## CaMg5La4 in P2/m
hybrid DFT (HSE06) results
remark: doubtful: the cell and its end members may not have kept one structure
energy of mixing ΔE$_{mix}$ (reference states: Ca$_{3}$La$_{2}$ and Mg$_{3}$La$_{2}$, both in space group R-3m): -19.56 meV/atom